DFT results

An N atom (bonded to 2 C and Ta, and to Si of the surface; N-C 1.49 to 1.50 Å, N-Ta 2.25 Å, N-surface Si 1.87 Å) of intact adsorbed Ta(NMe2)5 on clean β-Si3N4(0001) surface (0.67 nm⁻² coverage) was studied in HSE06 ΔSCF on r²SCAN+rVV10 geometries (remark: its lab check passed, but had no case like this; the surface is metastable, as it has a lower form; at best metastable, as a reacted form is lower), where its binding energy Eb of the nitrogen 1s level with respect to the vacuum level of the surface without adsorbates (calibrated to one measured line) equals 405.45 eV and its nitrogen 1s core-electron binding energy shift (ΔCEBE) from the same level in the substrate equals 2.80 eV.

A C atom (in C4H13N2O3Si; bonded to 3 H and N; one of 4 alike) of the adsorbed product of the step O-SiH(NMe2)2* + O3 → O-Si(NMe2)2(OOOH)* (earlier: SiH(NMe2)3 binds at O-H and loses NMe2 as HNMe2) on (101) surface of α-cristobalite SiO2 with a single-silanol density of 4.9 nm⁻² (0.61 nm⁻² coverage) was studied in HSE06 ΔSCF on r²SCAN+rVV10 geometries (remark: not checked against measurements; the product may have lower forms), where its C 1s core-level shift relative to C bonded to 3 H and N in gas-phase SiH(NMe2)3 equals 0.06 eV.

Ir(acac)(CO)2* → Ir(CH3C(O)CC(CH3)O)(CO)2* + H* on Ir(211) with a CH3 precoverage of 6.6 per nm² (1.82 nm² cell, acac: acetylacetonate) was studied in optB88-vdW//rev-vdW-DF2 (remark: the same calculation in rev-vdW-DF2 missed its lab check on clean surfaces' barriers), where its activation barrier relative to the adsorbed reactant equals 0.08 eV, its energy of the activated complex relative to the reactant in the gas phase equals -1.38 eV and its TS energy shift, covered minus clean surface, gas-referenced equals 1.74 eV.

Within hybrid DFT (HSE06), B on C's site next to interstitial H in C (space group Fd-3m) (net spin 1 μB at charge -1 and 0 μB at charge -2) (remark: the pair isn't bound at some charges; such energies were too low in their lab check) is found to have a classical (Franck-Condon) emission energy for radiative electron capture at charge -1 of 0.11 eV, a vertical optical ionization energy, electron to the conduction band, initial charge state -2 of 0.43 eV, a vertical transition energy for radiative hole capture, initial charge state -2 of 4.87 eV and a vertical optical transition energy for hole ionization at q = -1 of 5.19 eV.

A Zn atom (bonded to 3 O and 1 H; to 4 O without the defect; 1.74 Å from the defect) at an O vacancy holding one H (charge -1; as H on metal; the missing O was bonded to 1 In and 3 Zn; nearest metals Zn at 1.7 Å, Zn at 1.9 Å, Zn at 2.0 Å, In at 2.4 Å and Zn at 3.6 Å) in amorphous indium gallium zinc oxide with an atomic ratio of In:Ga:Zn = 1:1:4 was studied in DFT (r2SCAN) (remark: not checked against measurements; a learned potential made the glass; it may ionize in a larger cell; metals trap two of the electrons, and in HSE06 such forms are almost never as stable as charge +1; includes a lasting rearrangement of the glass; without the cell's charged background, about 0.2 eV higher per unit of positive charge; with the core hole its sign may differ), where its initial-state Zn 1s core-level shift (CLS) from the mean Zn binding energy in the defect-free film equals 0.90 eV and its initial-state Zn 1s core-level binding energy shift relative to the same atom in the defect-free structure equals 0.71 eV.

Within optB88-vdW//rev-vdW-DF2, adsorbed CH3NH → adsorbed CH2NH + adsorbed H on θ-CuAl2(101) with Al/Cu termination (remark: the same calculation in rev-vdW-DF2 missed its lab check) is found to have an activation barrier relative to the adsorbed reactant of 1.45 eV.

Within r²SCAN+rVV10, the reaction Si-H + HCl → Si-Cl + H2 of one molecule with one Si-H bond in non-crystalline SiCN hydrogenated to 21 at.% H (cell formula Si46N32C26H28) (at one Si–H bond of length 1.49 Å chosen for a low saddle-point energy, with nearest neighbours 1 H and 3 C for the attacked atom and 1 Si for the leaving atom) (remark: this method missed its lab check on reaction energies; the glass is a bond-switching model; this glass's gap and easiest reactions may be those of defects) is found to have a ΔGr (byproduct removed to the gas phase, T = 25 °C, pi = 1 bar for every gas) of -0.99 eV, a ΔGr (byproduct removed to the gas phase, T = 400 °C, pi = 1 bar for every gas) of -0.91 eV and a ΔGr (byproduct removed to the gas phase, T = 900 °C, pi = 1 bar for every gas) of -0.82 eV.

An ordered monolayer of the carboxylic acid C19H38O2 (R-COOH → RCOO* + ½ H2, R = octadecyl) on bare Nb(110) (4.34 molecules per nm², 1 per cell) was studied in BEEF-vdW on rev-vdW-DF2 geometries (remark: this kind of calculation missed its lab check; such changes were mostly too negative; a carboxylate has bent over, and binds through its carbon too), where its work function change upon coating equals -1.08 eV.

A vacancy–S defect pair (Vac_O–S_O) in monoclinic HfO2 (O sites with 3 Hf ligands, mean bond length 2.08 Å, and 3 Hf ligands, mean bond length 2.08 Å, net spin moment 1 μB when the charge is +3 and 0 μB when it is +2, metastable geometry at charge +2) was studied in DFT (r2SCAN) (remark: it has rearranged away from the named sites; one charge is never the lowest (negative U); this method missed its lab check), where its (+3/+2) CTL above the VBM equals 0.47 eV and its (+3/+2) CTL below the CBM equals 4.12 eV.

An ordered monolayer of the sulfonic acid C18H38O3S (R-SO3H → RSO3* + ½ H2, R = octadecyl) on Ta(110) (clean surface) (Γ = 3.72 molecules nm⁻², 2/cell) was studied in BEEF-vdW on rev-vdW-DF2 geometries (remark: this kind of calculation missed its lab check; such changes were mostly too negative), where its work function change upon coating equals -2.65 eV.

the gas-phase dissociation CrO2(OH)(OiPr)⁻ → CrO2(OH)⁻ + OiPr was studied in ωB97M-V//ωB97X-D3(BJ) (remark: not checked against measurements; the double hybrid and the other functionals disagree), where its energy change on dissociation at 0 K equals 3.02 eV.

S hopping between interstitial positions in TiAl3 (space group I4/mmm) (slowest direction, parallel to [001]) was studied in RPBE + harmonic transition-state theory on rescaled r²SCAN geometries and vibrations (remark: not checked against measurements; one saddle of the network is mostly a move of host atoms, with an assumed prefactor; most of the impurity would be trapped at vacancies, so a measured diffusivity would be lower), where its log10 of the diffusion coefficient in m²/s at 100 °C equals -18.5, its log10 of the diffusion coefficient in m²/s at 400 °C equals -12.3, its log10 of the diffusion coefficient in m²/s at 800 °C equals -9.4, its effective activation energy of diffusivity, −kB d(ln D)/d(1/T), at 400 °C equals 1.03 eV and its log10 of the diffusion pre-exponential factor D0 (m²/s) at 400 °C equals -4.5.